{"compound": "FeCo2PdN", "space_group": "No. 123", "method": "MACE-MPA-0 (machine-learned potential)", "incompressibility [GPa]": 185}
{"compound": "W3TiRh2", "space_group": "No. 42", "method": "PET-MAD-S 1.6 (machine-learned potential)", "incompressibility [GPa]": 251}
{"compound": "ordered InAs0.25P0.75", "space_group": "No. 8", "method": "PET-OMat-S (machine-learned potential)", "incompressibility [GPa]": 55}
{"compound": "BaZrCu", "space_group": "No. 129", "method": "MACE-MPA-0 (machine-learned potential)", "remark": "doubtful: it relaxed to a cell whose proportions differ from the given one's by over 8%", "incompressibility [GPa]": 35}